* cerium nickel boride (Ce2Ni5B4) in C2/m: r²SCAN mean Bader charge (Ce) 1.51 e, mean Bader charge (Ni) -0.21 e, mean Bader charge (B) -0.49 e
* lanthanum palladium germanide (La3Pd2Ge3) in Cmcm: r²SCAN mean Bader charge (La) 1.54 e, mean Bader charge (Pd) -0.94 e, mean Bader charge (Ge) -0.92 e